Computed values

* CeNi2P2 in I4/mmm, biaxially strained by +1.6% in the (100) plane: LDA (remark: doubtful: the average over energy may be far from the value at the Fermi level itself, and can even change the other way) density of states within about 0.2 eV of the Fermi level 1.289 states/eV per atom